Calculated properties

Within DFT (r2SCAN), cubic AlNiSc4 (F-43m, cubic) is found to have an average volume per atom of 20.2 Å^3/atom.